Simulation summary

[DFT-PBEsol] MoPt2 (space group #71): density of states N(E) averaged over approximately EF ± 0.2 eV = 0.612 states/eV per atom, average Fermi velocity = 5.329 10⁵ m/s
[DFT-HSE06] NbCoP (space group P-62m), (10-10) surface, 10.4 Å film: density of states N(E) averaged over approximately EF ± 0.2 eV = 0.549 states/eV per atom
[DFT-r2SCAN] Ta4CN(0 1 0) surface (space group #12), 6.2 Å thick film: density of states N(E) averaged over approximately EF ± 0.2 eV = 0.696 states/eV per atom
[DFT-r2SCAN] Mn2ZrGe2 (space group #139): density of states N(E) averaged over approximately EF ± 0.2 eV = 0.471 states/eV per atom, spin polarization near the Fermi level = 3.34 %, maximum atom-resolved spin moment = 2.708 μ_B